Computed values

(11-20) Mg1 S1 Se3 Zn3 surface (P3m1), 4.0 Å thin film by HSEsol => calculated band-gap energy 3.9 eV
BaLaNi2As2 (P-3m1), (11-20) surface, 8.2 Å film by LDA => calculated band-gap energy 0.0 eV
Ti5Ni5Ge6 (Pm) by LDA => electronic density of states near the Fermi level (within about 0.4 eV) 0.707 states/eV per atom
manganese disilicide, (001) thin film, approximately 15 Å thick, with Ge on the outermost Si sites by HSEsol => magnetic moment 0.6 Bohr magnetons per atom